ordered AlSb0.75As0.25 (space group P-43m), Li(Al) defect, ordered alloy; r²SCAN+rVV10; Bader charge of the Li atom in charge state 0 0.86 e; Bader charge of the Li atom in charge state -1 0.85 e; Bader charge of the Li atom in charge state -2 0.84 e